DFT results

Within PET-OMAD-S+D3(BJ) (machine-learned potential), AlGaYN$_3$ in P3m1, trigonal is found to have a ΔE$_f$ of -1.11 eV per atom.
Within PET-OMat-S (machine-learned potential), VLi$_2$SbO$_6$ in P4/m, tetragonal is found to have an elastic stiffness c44 of 76.58 GPa.
body-centered cubic platinum was studied in PBEsol, where its average DOS within approximately ±0.2 eV of the Fermi level equals 0.996 states/eV per atom and its average Fermi velocity equals 6.613 10⁵ m/s.
InLiNCl in R3m, rhombohedral was studied in PBE+D3(BJ) (remark: doubtful), where its orientationally averaged effective hole mass (harmonic average) equals 0.538 m0.